We ran DFT-PBEsol on IrPt3 [Pm-3m] (remark: doubtful: it includes the strain energy of another functional's geometry) and found that its mixing energy relative to Pt and Ir in the Fm-3m structure is 84.81 meV per atom.

When a sheet of PbC2O4 [P-1] (2 layers) is calculated with DFT (LDA), the ionisation energy is 6.06 eV.